Computed values

Q: What does DD-r2SCAN give for a silicon substitutional on aluminum adjacent to a magnesium substitutional on aluminum in wurtzite aluminium nitride (space group No. 186) (in its lowest form at each charge) (remark: not checked against measurements)?
A: The P_min (q = 0), lowest principal value of the elastic dipole tensor Pij (P > 0 for expansion) is 0.5 eV, the intermediate eigenvalue of the elastic dipole tensor in charge state 0 (positive for lattice expansion) is 1.1 eV and the maximum eigenvalue of the elastic dipole tensor Pij for q = 0 (positive = expansive) is 2.6 eV.

Q: What does DD-r2SCAN give for a substitutional oxygen impurity in elemental silicon-I (in its lowest form at each charge)?
A: The lowest diagonal component of the elastic dipole tensor in its principal axes, for charge state +1 and a Fermi level at the valence band edge (positive if it swells the crystal) is -11.5 eV, the middle eigenvalue of the elastic dipole tensor, charge state +1, EF at the valence band maximum (positive for lattice expansion) is -0.7 eV and the P1 in the +1 charge state for EF = Ev (elastic dipole principal values ordered P1 ≥ P2 ≥ P3, positive for dilatation of the crystal) is 3.3 eV.

Q: What does r2SCAN give for an interstitial hydrogen atom adjacent to a native carbon interstitial in 4H-carborundum (space group No. 186) (in its lowest form at each charge) (remark: not checked against measurements)?
A: The lowest diagonal component of the elastic dipole tensor in its principal axes, for charge state -1 and a Fermi level at the valence band edge (positive if it swells the crystal) is 10.4 eV, the middle eigenvalue of the elastic dipole tensor, charge state -1, EF at the valence band maximum (positive for lattice expansion) is 19.2 eV and the P1 in the -1 charge state for EF = Ev (elastic dipole principal values ordered P1 ≥ P2 ≥ P3, positive for dilatation of the crystal) is 29.4 eV.

Task: estimate the HSE06 result for a magnesium substitutional on hafnium adjacent to a carbon substitutional on oxygen in o-hafnium dioxide (space group No. 29) (in its lowest form at each charge) (remark: the supercell may bias an open shell's anisotropy; not checked against measurements).
Answer: lowest diagonal component of the elastic dipole tensor in its principal axes, for charge state +1 and a Fermi level at the valence band edge (positive if it swells the crystal) -5.3 eV, middle eigenvalue of the elastic dipole tensor, charge state +1, EF at the valence band maximum (positive for lattice expansion) 3.6 eV and P1 in the +1 charge state for EF = Ev (elastic dipole principal values ordered P1 ≥ P2 ≥ P3, positive for dilatation of the crystal) 9.3 eV

Q: What does HSE06 give for F on O's site next to a vacancy of O in β-Ga2O3 (space group C2/m) (in its lowest form at each charge) (remark: the pair may not be bound; not checked against measurements)?
A: The lowest diagonal component of the elastic dipole tensor in its principal axes, for charge state +3 and a Fermi level at the valence band edge (positive if it swells the crystal) is 1.1 eV, the middle eigenvalue of the elastic dipole tensor, charge state +3, EF at the valence band maximum (positive for lattice expansion) is 6.3 eV and the P1 in the +3 charge state for EF = Ev (elastic dipole principal values ordered P1 ≥ P2 ≥ P3, positive for dilatation of the crystal) is 11.8 eV.

Task: estimate the HSE06 result for a platinum substitutional on gallium in α-gallium mononitride (in its lowest form at each charge) (remark: not checked against measurements).
Answer: lowest diagonal component of the elastic dipole tensor in its principal axes, for charge state -1 and a Fermi level at the valence band edge (positive if it swells the crystal) 4.5 eV, middle eigenvalue of the elastic dipole tensor, charge state -1, EF at the valence band maximum (positive for lattice expansion) 4.5 eV and P1 in the -1 charge state for EF = Ev (elastic dipole principal values ordered P1 ≥ P2 ≥ P3, positive for dilatation of the crystal) 14.8 eV